Computed values

formula  space group  case  method  remark  result
an extra Al atom in amorphous La2Si2O7  -  charge +2, Fermi level at mid-gap, mean over cells' lowest sites  DD-PBE0 on r²SCAN geometries  not checked against measurements; a learned potential made the glass; charge or spin leaves the guest in some cells  solution energy (against a free Al atom) -5.23 eV
wurtzite GaN  -  F–H defect pair (F_N–H_i), energetically preferred configuration in each charge state  DFT-r2SCAN  the pair may not be bound; not checked against measurements  lowest principal value of the elastic dipole (positive if it expands the crystal) (charge +3, Fermi level at the valence band top) 10.9 eV; middle principal value of the elastic dipole (positive if it expands the crystal) (charge +3, Fermi level at the valence band top) 17.9 eV; highest principal value of the elastic dipole (positive if it expands the crystal) (charge +3, Fermi level at the valence band top) 20.8 eV
non-crystalline SiC hydrogenated to 42 at.% H (cell formula Si40C44H60)  -  reaction Si-Si + H2O → Si-OH + H-Si of one molecule with one Si-Si bond, for the bond with the lowest-energy transition state found  rev-vdW-DF2 on r²SCAN+rVV10 geometries  barely checked against measurements; the glass is a bond-switching model; probably about 0.2 eV too low, to judge by coupled cluster on molecules  activation barrier (from the molecule's lowest state beside the bond) 1.69 eV
tetragonal P42/nmc Hf0.5Zr0.5O2 with Er substituting 12.5% of the cation sites and charge-compensating vacancies on 3.12% of the O sites  -  no applied stress, one SQS realization with cell contents Hf14Zr14Er4O62  r²SCAN+rVV10  -  volume per cation site 33.54 Å³
Zn(Me-amd) adsorbed on Ru(0001)  -  Me-amd: N,N'-dimethylacetamidinate  RPBE//rev-vdW-DF2  the same calculation in rev-vdW-DF2 missed its lab check; some starts fell apart, so it may be short-lived  formation energy (against Zn(s), CH4(g), NH3(g) and H2(g)) 4.82 eV
Σ9 (114)[1-10] symmetric tilt grain boundary in bcc Mo  -  0 K tensile test normal to the GB at fixed cross section, bicrystal model with 36 sites, 4.5 Å smallest width and 14 Å GB spacing, plane waves up to 520 eV, elongation relative to the clean bicrystal, tension positive  RPBE  not fully relaxed  normal stress (at 13.5% strain) 16.4 GPa; normal stress (at 15% strain) 15.5 GPa
gas-phase dissociative ionization e⁻ + AsH2(OSiMe3) → AsH2⁺ + OSiMe3 + 2 e⁻  -  -  r²SCAN-D4//ωB97X-D3(BJ)  not checked against measurements  thermochemical threshold energy at 0 K 12.87 eV
the product complex of the gas-phase ligand exchange Si(OCH3)4 + AlH3 → SiH(OCH3)3 + AlH2(CH3O)  -  singlet  ωB97X-D3(BJ)  -  Al-O distance (bond that the reaction forms) 1.80 Å; Al-O Mayer bond order (bond that the reaction forms) 0.71
a shorted capacitor of tetragonal (P4mm) PbZr0.5Ti0.5O3 (001) between Pt(001) electrodes  -  17 cation planes thick, ending in (Zr,Ti)O2, ordered alloy, fcc Pt strained to fit the film, abrupt single-domain model, planes counted from the interface that the polarization points away from  r²SCAN+rVV10  not checked against measurements  mean cation Bader charge in cation plane 1 2.39 e; mean cation Bader charge in cation plane 2 1.41 e; mean cation Bader charge in cation plane 3 2.46 e; mean cation Bader charge in cation plane 4 1.40 e; mean cation Bader charge in cation plane 5 2.46 e; mean cation Bader charge in cation plane 6 1.40 e
ligand-exchange pathway from WCl6 + Al(CH3)3 to W(CH3)Cl5 + Al(CH3)2Cl in the gas phase  -  -  transition-state theory with Eckart tunneling on PBE0-D3(BJ)//ωB97X-D3(BJ)  not checked against measurements  log10 of the rate constant in cm³ molecule⁻¹ s⁻¹ (100 °C, high-pressure limit) -23.8; log10 of the rate constant in cm³ molecule⁻¹ s⁻¹ (200 °C, high-pressure limit) -21.9; log10 of the rate constant in cm³ molecule⁻¹ s⁻¹ (300 °C, high-pressure limit) -20.6; log10 of the rate constant in cm³ molecule⁻¹ s⁻¹ (400 °C, high-pressure limit) -19.7
cubic diamond (C)  -  Sb on a lattice site (Sb_C), +1 charge state, excluding phonon scattering by free carriers  HSE06 (partly with r²SCAN force constants) + T-matrix and Boltzmann transport  the same calculation in r2SCAN missed its lab check on dopants that give free carriers; rough, as it's largely extrapolated to long waves; from a small supercell, whose images affect the defect strongly  lattice thermal conductivity at 300 K (1e21 defects/cm³) 124 W/(m K)
a free-standing (-111) film of 5 cation layers cut from monoclinic (P21/c) Hf0.5Zr0.5O2  -  Hf and Zr in alternate planes, 2×1 cell, bare  one-shot HSE06 on r²SCAN+rVV10 orbitals and geometries  not checked against measurements; the k-mesh can miss a band edge  ionisation energy (mean of both faces) 7.58 eV; electron affinity (mean of both faces) 2.40 eV; calculated band gap (counting any surface states) 5.18 eV
CH4(ads) → CH3(ads) + H(ads) on NiSi(010) (Ni/Si termination, b < a < c)  -  -  harmonic transition-state theory on rev-vdW-DF2  this method missed its lab check on barriers  log10 of the forward rate constant in s⁻¹ (200 °C) -1.8; log10 of the forward rate constant in s⁻¹ (300 °C) 0.3; log10 of the forward rate constant in s⁻¹ (400 °C) 1.7; log10 of the backward rate constant in s⁻¹ (300 °C, per site at unit coverages) -2.2; log10 of the reaction probability per collision from the gas (300 °C) -11.2
the product complex of the gas-phase ligand exchange WO2Cl2 + AlI3 → WO2ClI + AlClI2  -  singlet  ωB97X-D3(BJ)  -  W-Cl distance (bond that the reaction breaks) 2.76 Å; W-Cl Mayer bond order (bond that the reaction breaks) 0.36; Al-I distance (bond that the reaction breaks) 4.29 Å; Al-I Mayer bond order (bond that the reaction breaks) 0.00; W-I distance (bond that the reaction forms) 2.56 Å; W-I Mayer bond order (bond that the reaction forms) 1.31
LuPdGa  #62  structure optimized with r2SCAN, axes chosen so that c > a > b  r²SCAN with spin–orbit coupling  -  ballistic conductance per area (across the (001) plane) 0.379 ×10¹⁵ S/m²; ballistic conductance per area (across the (100) plane) 0.586 ×10¹⁵ S/m²; ballistic conductance per area (across the (010) plane) 0.555 ×10¹⁵ S/m²; ballistic conductance per area (across the (110) plane) 0.601 ×10¹⁵ S/m²; ballistic conductance per area (across the (101) plane) 0.534 ×10¹⁵ S/m²; ballistic conductance per area (across the (011) plane) 0.520 ×10¹⁵ S/m²
wurtzite GaN containing 8.33 at.% lutetium relative to total cations  -  (0001) film, -1% biaxial strain, one Ga44Lu4N48 SQS, single-domain  r²SCAN+rVV10  -  clamped-ion piezoelectric constant e33 -0.90 C/m²; internal-strain part of the piezoelectric constant e33 1.76 C/m²; clamped-ion elastic constant C33 446 GPa
C2 on Hf/N-terminated HfN(100)  -  -  r²SCAN+rVV10//rev-vdW-DF2  the same calculation in rev-vdW-DF2 missed its lab check; the program warned about an electronic state  formation energy (against CH4(g) and H2(g)) 3.92 eV
clean TiN(100)  -  reaction Ru(EtCp)(dmpd) → Ru(EtCp)* + dmpd* (Ru(EtCp)(dmpd) = (2,4-dimethylpentadienyl)(ethylcyclopentadienyl)ruthenium) at a full inhibitor layer of butanal (bound by butanal → C4H7O* + ½ H2; 5.6 per nm²), less one molecule per cell,, lateral cell area 1.78 nm², under 10 Pa of gas  transition-state theory on r²SCAN+rVV10  not checked against measurements; from a constrained structure, not a true saddle; the final products' energy is unknown; with estimated vibrations  log10 of the net rate per site in s⁻¹, ignoring competing reactions (150 °C) -60.2; log10 of the net rate per site in s⁻¹, ignoring competing reactions (250 °C) -49.0; log10 of the net rate per site in s⁻¹, ignoring competing reactions (350 °C) -41.4
electron-impact ion-pair formation of Ti⁺ and Br⁻ from gas-phase TiBr  -  -  B2GP-PLYP-D3(BJ)//ωB97X-D3(BJ)  not checked against measurements  thermochemical threshold energy at 0 K 7.24 eV
HfO2 with the monoclinic P21/c structure, Ca acceptors on 3.12% of the cation sublattice, O-site vacancies (1.56%) providing charge compensation  -  in-plane lattice fixed to the polar phase's (111) plane at -1% biaxial strain, most stable orientation of this phase, one Hf31CaO63 special quasirandom structure  DFT (LDA)  not checked against measurements; the monoclinic phase is strongly distorted  shortest edge of the pseudocubic cell 4.999 Å; middle edge of the pseudocubic cell 5.110 Å; longest edge of the pseudocubic cell 5.311 Å
Si-O hydrolysis aided by H2NCH2CH2NH2 (aqueous, SiO2 modeled as the cluster Si(OSiH3)2F-OSiH3)  -  plus 3 explicit H2O, etchant conc. 1 M, proceeding associatively  ωB97M-V/SMD//B3LYP-D4  this method missed its lab check  electronic energy of the reactant complex relative to the separated reactants -32.8 kJ/mol; electronic energy of the first transition state relative to the separated reactants (Si-O forms and H transfer) -24.5 kJ/mol; electronic energy of the first intermediate relative to the separated reactants (adduct) -92.4 kJ/mol; electronic energy of the second transition state relative to the separated reactants (H transfer) -62.9 kJ/mol; electronic energy of the second intermediate relative to the separated reactants (adduct) -64.1 kJ/mol; electronic energy of the third transition state relative to the separated reactants (Si-O breaks) -48.1 kJ/mol
amorphous oxide with a metal composition of In:Ga:Zn = 2:1:1  -  11 O atoms (those within 4 Å of the defect) at interstitial H (charge -1; as H on metal; nearest metals Zn at 1.6 Å, Zn at 1.7 Å, In at 2.6 Å, Ga at 2.9 Å and Zn at 3.2 Å)  DFT-r2SCAN  not checked against measurements; a learned potential made the glass; usually not the lowest form at this charge; includes a lasting rearrangement of the glass; without the cell's charged background, about 0.2 eV higher per unit of positive charge  mean initial-state O 1s binding-energy shift (relative to the same atoms without the defect) -0.04 eV
first transition state in the aqueous cleavage of the Si-Si bond of SiF-Si across the dimer of a nine-atom cage cut from Si(100) and capped with H (a cluster model of silicon) by HF  -  3 further explicit waters, etchant at 1 mol/L, associative path; at this point: Si-F forms and H transfer  B3LYP-D4/C-PCM  -  Si-Si distance (bond to the leaving group) 2.368 Å; magnitude of the imaginary frequency 134 cm-1; Si-F distance (forming bond) 2.138 Å; angle between the forming bond and the bond to the leaving group 82 degrees
gas-phase ion-pair formation e⁻ + Se(vinyl)Cl → SeCl⁻ + C2H3⁺ + e⁻  -  -  PBE0-D3(BJ)//ωB97X-D3(BJ)  not checked against measurements  thermochemical threshold energy at 0 K 9.39 eV